DFT results

Formula  Space group  Case  measured  Method  Remark  E_form [eV atom⁻¹]
MnNBr  P-6m2  -  -  DFT (PBE)  not the ground state; doubtful: it includes the strain energy of another functional's geometry  -0.22
PtCo2Nb  P4/mmm  -  -  SevenNet-0 (machine-learned potential)  -  -0.33
Mg2Pb3S4Se  Imm2  -  -  PET-OMat-S (machine-learned potential)  -  -0.80
BaSrBi  Imm2  -  -  MACE-MPA-0 (machine-learned potential)  -  -0.75
Ag3Eu  Fm-3m  -  -  PET-OMat-S (machine-learned potential)  -  -0.17
Al3HgLa  I4mm  -  -  AM05  -  -0.48
Ru2Pt  Immm  -  -  SevenNet-l3i5 (machine-learned potential)  -  0.02
YLaCdO4  I4mm  -  -  DFT (PBE)  -  -2.38
GaAlO3  Cm  -  -  SevenNet-0 (machine-learned potential)  -  -2.42
CuNaK3Cl6  R-3m  -  -  DFT-LDA  doubtful: it includes the strain energy of another functional's geometry  -1.64
FeAgP  P-62m  -  -  DFT-LDA  doubtful: it includes the strain energy of another functional's geometry  0.39
ordered Sn0.2Si0.8  R3m  -  -  DFT (PBEsol)  -  0.11
TaWMo  P3m1  -  -  DFT (r2SCAN)  doubtful: it includes the strain energy of another functional's geometry  0.33
Y6InGaN8  C2/m  -  -  SCAN  doubtful: it includes the strain energy of another functional's geometry  -1.49
Ni5PtMn6  P2/m  -  -  PET-OMat-S (machine-learned potential)  -  -0.11
In2PF  P4/nmm  -  -  PBE+D3  doubtful: it includes the strain energy of another functional's geometry  -0.79
Ag2AlGaTe4  I-4  -  -  DFT (r2SCAN)  -  -0.39
Sc2LaBO6  R32  -  -  DFT-LDA  doubtful: it includes the strain energy of another functional's geometry  -3.30
ordered Sn2.5Ge0.5C2  R3m  -  -  DFT (PBEsol)  -  0.81
AlTa  R-3m  -  AlTa (phase not stated): formation enthalpy = -19.2 kcal/mol, or -0.416 eV/atom (298 K)  DFT-LDA  -  -0.06
ordered In0.5Al0.5As0.75P0.25  P1  -  -  PET-OMat-S (machine-learned potential)  -  -0.36
Cu4AuPd3  Pmm2  -  -  PET-OMat-S (machine-learned potential)  -  -0.11
BaCuO2 (barium cuprate)  Cmmm  -  -  MACE-MPA-0 (machine-learned potential)  -  -1.67
ordered Mg0.5Zn0.5S0.75Se0.25  P1  P1 order with 50% unlike pairs  -  LAK  doubtful: it includes the strain energy of another functional's geometry  -1.33
AgInO2 (silver indium oxide)  R-3m  -  -  PBE+D3  doubtful: it includes the strain energy of another functional's geometry  -0.96
CaGa2H2  P-3m1  -  -  LAK  doubtful: it includes the strain energy of another functional's geometry  -0.39
NiTiSi  P-62m  -  -  DFT (PBEsol)  -  -0.87
InSbO4 (indium antimonate)  P-4m2  -  -  MACE-MPA-0 (machine-learned potential)  -  -1.46
PtZnSn8  C222  -  -  DFT (PBEsol)  doubtful: it includes the strain energy of another functional's geometry  -0.14
BiCu2SbS4  P2_1/m  -  -  AM05  doubtful: it includes the strain energy of another functional's geometry  -0.24
H4MgO2BrCl  Cm  -  -  MS2  doubtful: it includes the strain energy of another functional's geometry  -1.32
NbTaC  P2/m  -  -  PET-OMat-S (machine-learned potential)  -  -0.57